We ran DFT (PBEsol) on Al (P4$_{1}$32, #213) and found that its shear modulus μ is 16 GPa and its elastic modulus is 46 GPa. In experiments on Al (fcc, Fm-3m), the shear modulus is 26.2 GPa and the Young's modulus is 70 GPa.

When KSr2Ni5Ge5 (P4/nmm) is calculated with r2SCAN+rVV10, the shear modulus μ is 25 GPa and the elastic modulus is 60 GPa.

When Mo$_{3}$As (P4/nmm, #129) is calculated with DFT (r2SCAN), the shear modulus μ is 111 GPa and the elastic modulus is 274 GPa.

When UNi2P2 (I4/mmm) is calculated with DFT (r2SCAN), the shear modulus μ is 58 GPa and the elastic modulus is 151 GPa.

We ran DFT (r2SCAN) on GaInO$_{3}$ (Pna2$_{1}$, #33) and found that its shear modulus μ is 52 GPa and its elastic modulus is 139 GPa.

When HgAl7Cr7TaSb8O48 (C2) is calculated with r2SCAN+U, the shear modulus μ is 107 GPa and the elastic modulus is 276 GPa.

When HfPdS$_{2}$ (P3m1, #156) is calculated with DFT (r2SCAN), the shear modulus μ is 26 GPa and the elastic modulus is 73 GPa.

When Re$_{2}$Ca$_{2}$NaCsO$_{10}$ (P2$_{1}$/m, #11) is calculated with DFT (r2SCAN), the shear modulus μ is 15 GPa and the elastic modulus is 36 GPa.

We ran DFT (r2SCAN) on V$_{2}$S$_{3}$ (P2$_{1}$/m, #11) and found that its shear modulus μ is 49 GPa and its elastic modulus is 121 GPa.

We ran DFT (r2SCAN) on Mg$_{3}$Si$_{2}$Te$_{6}$ (P$\bar{3}$1c, #163) and found that its shear modulus μ is 21 GPa and its elastic modulus is 53 GPa.

When KBF$_{4}$ (Ia$\bar{3}$d, #230) is calculated with DFT (r2SCAN), the shear modulus μ is 8 GPa and the elastic modulus is 20 GPa.

When BeNiW (Imma, #74) is calculated with DFT (r2SCAN), the shear modulus μ is 153 GPa and the elastic modulus is 383 GPa.

When BeAc$_{3}$N$_{3}$ (P4/mmm, #123) is calculated with DFT (r2SCAN), the shear modulus μ is 55 GPa and the elastic modulus is 140 GPa.

We ran r2SCAN+U on CuLiO$_{2}$ (C2/c, #15) and found that its shear modulus μ is 57 GPa and its elastic modulus is 140 GPa.

When Co$_{2}$HoP$_{2}$ (I4/mmm, #139) is calculated with DFT (r2SCAN), the shear modulus μ is 113 GPa and the elastic modulus is 275 GPa.

We ran DFT (r2SCAN) on CuLaSrO$_{4}$ (I4mm, #107) and found that its shear modulus μ is 79 GPa and its elastic modulus is 201 GPa.

We ran DFT (r2SCAN) on Hf$_{19}$C$_{12}$Te$_{5}$ (P$\bar{6}$2m, #189) and found that its shear modulus μ is 88 GPa and its elastic modulus is 223 GPa.

When Rb$_{3}$SbTe$_{3}$ (P2$_{1}$3, #198) is calculated with r2SCAN+rVV10, the shear modulus μ is 6 GPa and the elastic modulus is 16 GPa.

We ran r2SCAN+rVV10 on MoHg$_{11}$Te$_{4}$S$_{8}$ (P1, #1) and found that its shear modulus μ is 9 GPa and its elastic modulus is 26 GPa.

We ran DFT (r2SCAN) on Al$_{5}$Ag$_{4}$Cu$_{4}$Ni$_{2}$ (I4/mmm, #139) and found that its shear modulus μ is 47 GPa and its elastic modulus is 127 GPa.

We ran DFT (r2SCAN) on Ag2BiCuAl4O12 (P-1) and found that its shear modulus μ is 118 GPa and its elastic modulus is 299 GPa.

We ran r2SCAN+rVV10 on In2Al2SbAs3 (C2) and found that its shear modulus μ is 33 GPa and its elastic modulus is 85 GPa.

We ran DFT (r2SCAN) on MgYSmLaO$_{5}$Cl (P2$_{1}$/c, #14) and found that its shear modulus μ is 51 GPa and its elastic modulus is 129 GPa.

When PtRb$_{2}$P$_{2}$ (Cmcm, #63) is calculated with r2SCAN+rVV10, the shear modulus μ is 13 GPa and the elastic modulus is 33 GPa.

When W$_{3}$Hf$_{3}$N (Fd$\bar{3}$m, #227) is calculated with DFT (r2SCAN), the shear modulus μ is 97 GPa and the elastic modulus is 254 GPa.

When YB$_{3}$O$_{6}$ (P6$_{3}$/mmc, #194) is calculated with DFT (r2SCAN), the shear modulus μ is 17 GPa and the elastic modulus is 48 GPa.

When LuNiO3 (P21/c) is calculated with r2SCAN+U, the shear modulus μ is 92 GPa and the elastic modulus is 239 GPa.

We ran DFT (r2SCAN) on Al$_{2}$Ge$_{3}$O$_{9}$ (P321, #150) and found that its shear modulus μ is 54 GPa and its elastic modulus is 139 GPa.

We ran DFT (r2SCAN) on Ti5CuSb3 (P63/mcm) and found that its shear modulus μ is 77 GPa and its elastic modulus is 192 GPa.

When ordered Nd$_{2}$Te$_{0.5}$Se$_{2.5}$ (I$\bar{4}$, #82) is calculated with DFT (r2SCAN), the shear modulus μ is 31 GPa and the elastic modulus is 80 GPa.

When SnCa$_{2}$Ge$_{3}$O$_{9}$ (P$\bar{1}$, #2) is calculated with DFT (r2SCAN), the shear modulus μ is 31 GPa and the elastic modulus is 79 GPa.

We ran DFT (r2SCAN) on Ta$_{4}$HfSc$_{3}$Ba$_{8}$O$_{24}$ (Pm$\bar{3}$m, #221) and found that its shear modulus μ is 101 GPa and its elastic modulus is 253 GPa.